Simulation summary

| crystal | symmetry | system | functional | remark | highest-frequency Γ mode without LO–TO splitting [1/cm] |
|---|---|---|---|---|---|
| In2CCl2 | P-3m1 | - | DFT-PBEsol | without LO-TO splitting | 460 |
| trigonal AgCuF6 | P312 | - | DFT-r2SCAN | without LO-TO splitting | 489 |
| cubic Be3ZnSe4 | P-43m | at 5 GPa | vdW-DF3-opt1 | without LO-TO splitting | 588 |
| tetragonal fluorine | I4/m | at 1 GPa | HSE06+D3(BJ) | without LO-TO splitting | 1102 |